crystal; space group; case; functional; nearest-neighbor Fe–O distance (6 O atoms) [angstrom]; Fe–O stretching force constant for the 6 nearest O neighbors [eV/Å²]; nearest-neighbor Fe–Al distance (2 Al atoms) [angstrom]; Fe–Al stretching force constant for the 2 nearest Al neighbors [eV/Å²]
α-Al2O3; R-3c; interstitial Fe (Fe_i), charge +3, 1 unpaired electron; DFT-HSE06; 1.89; 11.5; 2.27; 10.4